According to r2SCAN on HSE06 geometries, Ca on Hf's site next to N on O's site in monoclinic HfO2 [P21/c] (charge 0, spin 1/2, on the O site with 3 Hf at a mean 2.08 Å, about C1 symmetry, nucleus: O with 3 Hf at 2.02 to 2.12 Å, 2.61 Å from the atom with the most spin) has a ¹⁷O quadrupole coupling constant of 0.54 MHz and a spin-up minus spin-down electron count in the atom's Voronoi cell of 0.016 electrons. At the r2SCAN on HSE06 geometries level, Hf on Al's site next to interstitial H in θ-Al2O3 [C2/m] (charge -1, spin 1/2, on the Al site with 6 O at a mean 1.93 Å, about Cs symmetry, nucleus: O with 2 Al at 1.75 Å and 1 Hf at 2.16 Å, 2.16 Å from the atom with the most spin) shows a ¹⁷O quadrupole coupling constant of 3.40 MHz and a spin-up minus spin-down electron count in the atom's Voronoi cell of 0.027 electrons. According to PBEsol on HSE06 geometries, a phosphorus-on-silicon substitution in zircon-type ZrSiO₄ (charge 0, spin 1/2, about Cs symmetry, nucleus: O with 1 Si at 1.61 Å and 2 Zr at 2.19 Å, 2.19 Å from the atom with the most spin) (remark: this charge is never the stable one; not a gapped ground state in this method; the sign means little, as η is near 1) has a ¹⁷O quadrupole coupling constant of -2.45 MHz. At the r2SCAN on HSE06 geometries level, the gallium-aluminum pair (Ga_Hf–Al_Zr) in HZO (HfZrO₄) [Pc] (polar orthorhombic phase, Hf and Zr in alternate (001) planes, charge -1, spin 1/2, about C1 symmetry, nucleus: O with 1 Zr at 2.02 Å and 2 Hf at 2.02 to 2.11 Å, 2.82 Å from the atom with the most spin) (remark: this charge is never the stable one) shows a ¹⁷O quadrupole coupling constant of -1.07 MHz and a spin-up minus spin-down electron count in the atom's Voronoi cell of 0.018 electrons. At the r2SCAN on HSE06 geometries level, Si on Zr's site next to interstitial O in monoclinic ZrO2 [P21/c] (charge -1, spin 1/2, about C1 symmetry, nucleus: O with 1 O at 1.99 Å and 3 Zr at 2.16 to 2.17 Å, 1.99 Å from the atom with the most spin) (remark: this charge is never the stable one) shows a ¹⁷O quadrupole coupling constant of -5.70 MHz and a spin-up minus spin-down electron count in the atom's Voronoi cell of 0.446 electrons. According to r2SCAN on HSE06 geometries, the calcium-aluminum pair (Ca_Ga–Al_Ga) in beta-gallium oxide [C2/m] (charge +1, spin 1, on the Ga site with 6 O at a mean 2.00 Å and the Ga site with 6 O at a mean 2.00 Å, about C1 symmetry, nucleus: O with 2 Ga at 1.87 to 1.88 Å and 1 Al at 1.90 Å, 5.41 Å from the atom with the most spin) has a ¹⁷O quadrupole coupling constant of 5.02 MHz and a spin-up minus spin-down electron count in the atom's Voronoi cell of 0.111 electrons. According to DD-PBE0 on HSE06 geometries, the hydrogen-hafnium pair (Hᵢ–Hf_Y) in cubic yttrium oxide (charge -1, spin 1/2, on the Y site with 6 O at a mean 2.28 Å, about C1 symmetry, nucleus: O with 4 Y at 2.21 to 2.30 Å, 2.25 Å from the atom with the most spin) (remark: the sign means little, as η is near 1) has a ¹⁷O quadrupole coupling constant of -0.90 MHz.